Simulation summary

K7Ba5Cu7O12 [Cm], temperature: 450 by Boltzmann equation in the hybrid HSE06 → average lattice thermal conductivity at 450 K from the Boltzmann transport equation (HSE06) 1.01 W m⁻¹ K⁻¹, phonon thermal conductivity κph in the direction where it is lowest, from the Boltzmann equation with HSE06 at 450 K 0.94 W m⁻¹ K⁻¹, max/min LTC anisotropy at 450 K (DFT-HSE06 + BTE) 1.16, HSE06-BTE average phonon linewidth normalized by frequency at 450 K 7.34 %, proportion of lattice thermal conductivity due to interband phonon tunnelling at 450 K (Boltzmann transport, HSE06) 37.23 %